Computed values

formula; system; functional; remark; polymorph energy of the bulk from which the slab was cut, measured from the monoclinic (P21/c) bulk [meV per cation]
slab model of the orthorhombic Pca21 Hf₀.₅Zr₀.₅O₂ (001) surface (free-standing, 4 cation layers); 2 O removed per 26 Å² on each side and 2 F added for each one removed, polar axis along [001], Hf and Zr on alternating planes, faces identified by the as-cut polarization; HSE06 on r2SCAN+rVV10 geometries; not checked against measurements; 67.1
6-cation-layer unsupported (101) slab of polar Pmn2_1 HfO₂; indexed with a = 3.4 Å, b = 5.1 Å, c = 3.8 Å, 1 × (adsorbed F⁻ on the P+ face, F_O on the P− face) per 26 Å² cell; HSE06 on r2SCAN+rVV10 geometries; not checked against measurements; 135.6
slab model of the orthorhombic Pca21 ZrO₂ (101) surface (free-standing, 16 cation layers); polar c axis, bare surfaces, positive and negative faces defined by the polarization before relaxation; r2SCAN+rVV10; not checked against measurements; 34.8